Formula & Space group & Theory & Remark & Enthalpy of mixing ΔH_mix from the Cmcm end members Lu3NbO7 and Lu3TaO7 [meV/atom] \\
\hline
NbTaLu6O14 & C2/m & RPBE & doubtful: it includes the strain energy of another functional's geometry & 0.126 \\